Computed values

When CoCu₂SiSe₄ [No. 121] is calculated with HSE06 (remark: doubtful: it includes the strain energy of another functional's geometry), the formation energy from the elements is -0.5 eV/atom. We ran Stillinger-Weber (force field) on ordered Cd₀.₆Hg₀.₄S [No. 119] and found that its cell volume per atom is 25 Å^3/atom. We ran r2SCAN on Sc₄CNO₂ [No. 139] and found that its bulk resistivity at room temperature is 15 μΩ cm. When RhPtCu2Te8 [C2/m] is calculated with LDA (remark: doubtful: it includes the strain energy of another functional's geometry), the formation energy from the elements is -0.2 eV/atom.